| Compound | Case | Method | Remark | log_10 k(100 °C) for barrier crossing by the adsorbed reactant (k in s⁻¹) | log_10 k(200 °C) for barrier crossing by the adsorbed reactant (k in s⁻¹) | log_10 k(300 °C) for barrier crossing by the adsorbed reactant (k in s⁻¹) | log_10 k(400 °C) for barrier crossing by the adsorbed reactant (k in s⁻¹) |
|---|---|---|---|---|---|---|---|
| hydroxylated α-cristobalite SiO2(101) (single silanols, 4.9 OH/nm²) | reaction O-GaMe2* + glycol → O-GaMe(OCH2CH2OH)* + CH4 (co-reactant's ligand exchange; following O-H* + GaMe3 → O-GaMe2* + CH4; the grafted Ga is bonded to one O and one OH of the surface), cell area 1.63 nm² | transition-state theory on HSE06-D3(BJ)//r²SCAN+rVV10 with a CCSD(T) cluster correction | r2SCAN+rVV10 missed its lab check on barriers | -6.4 | -2.5 | 0.0 | 1.8 |